Within MS0, TaWN2 (space group P-6) is found to have a formation energy per atom of -0.6 eV per atom.
Cu3Ni (space group No. 123) was studied in HSE06 (remark: doubtful: it includes the strain energy of another functional's geometry), where its formation energy per atom equals 0.1 eV per atom.
LuCsS2O8 (space group No. 164) was studied in SevenNet-0 (machine-learned potential), where its formation energy per atom equals -2.2 eV per atom.
BaCa3Se4 (space group Cmmm) was studied in SevenNet-l3i5+D3(BJ) (machine-learned potential), where its formation energy per atom equals -2.0 eV per atom.
Within HSE06, In3Hg2Ag3Te8 (space group No. 81) is found to have a formation energy per atom of -0.4 eV per atom.
TaWMo2S8 (space group P3m1) was studied in HSE06+D3(BJ), where its formation energy per atom equals -1.1 eV per atom.
Within HSE06, PbIn2Br2I2 (space group No. 12) is found to have a formation energy per atom of -0.8 eV per atom.
Within HSE06, NbRh (space group P2/m) is found to have a formation energy per atom of -0.5 eV per atom.
Within optB88-vdW, Ni3CrS4 (space group No. 215) is found to have a formation energy per atom of -0.6 eV per atom.
Within vdW-DF-C09, AuCuLa2 (space group No. 38) (remark: doubtful: it includes the strain energy of another functional's geometry) is found to have a formation energy per atom of -0.4 eV per atom.
Within LAK, Ta3Ge2Si4 (space group No. 21) (remark: doubtful: it includes the strain energy of another functional's geometry) is found to have a formation energy per atom of -0.2 eV per atom.
Ge2BiSbTe5 (space group No. 8) was studied in LAK (remark: doubtful: it includes the strain energy of another functional's geometry), where its formation energy per atom equals 0.0 eV per atom.
Mo2WNbSi8 (space group No. 47) was studied in PET-OMat-S (machine-learned potential), where its formation energy per atom equals -0.4 eV per atom.
Within r²SCAN+D3(BJ), Al2SeS (space group No. 10) is found to have a formation energy per atom of -0.9 eV per atom.
Within r2SCAN, TiZrN2 (space group No. 187) (remark: doubtful: it includes the strain energy of another functional's geometry) is found to have a formation energy per atom of -1.8 eV per atom.
Within PET-OMat-S (machine-learned potential), PdPtTa2 (space group No. 65) is found to have a formation energy per atom of -0.5 eV per atom.
Within PBEsol, PdBaGe2 (space group No. 166) is found to have a formation energy per atom of -0.7 eV per atom.
NiZrGe (space group No. 186) was studied in PET-OMat-S (machine-learned potential), where its formation energy per atom equals -0.8 eV per atom.
Within AM05, SrCaCuGa (space group Amm2) is found to have a formation energy per atom of -0.2 eV per atom.
Within HSE06+D3(BJ), VReS3Se (space group No. 156) is found to have a formation energy per atom of -0.7 eV per atom.
Within r2SCAN, IrAgS2 (space group No. 164) is found to have a formation energy per atom of -0.3 eV per atom.
Within PET-OMAD-S (machine-learned potential), GeSi5C6 (space group C222) is found to have a formation energy per atom of -0.2 eV per atom.
Hg3S2Se (space group P31m) was studied in PBEsol, where its formation energy per atom equals -0.2 eV per atom.
Within OFR2, SnPtCuSc (space group No. 216) is found to have a formation energy per atom of -0.7 eV per atom.
Within rVV10, In2Sb2S3Te3 (space group R-3m) is found to have a formation energy per atom of -0.3 eV per atom.
Zn2BeHgS2Se2 (space group No. 3) was studied in r2SCAN, where its formation energy per atom equals -0.7 eV per atom.
Within PBEsol, Nb2WS2Se4 (space group No. 156) (remark: doubtful: it includes the strain energy of another functional's geometry) is found to have a formation energy per atom of -0.7 eV per atom.
ZnRuSr (space group No. 187) was studied in mBEEF, where its formation energy per atom equals 0.2 eV per atom.
WYBaNaO6 (space group No. 216) was studied in WC (remark: doubtful: it includes the strain energy of another functional's geometry), where its formation energy per atom equals -2.8 eV per atom.
Within r²SCAN-L, ZnIr2Si (space group No. 123) is found to have a formation energy per atom of -0.4 eV per atom.
Ti2MoRu (space group Fm-3m) was studied in RPA@r²SCAN, where its formation energy per atom equals -0.3 eV per atom.
Lu3CuO6 (space group P-1) was studied in N12, where its formation energy per atom equals -2.7 eV per atom.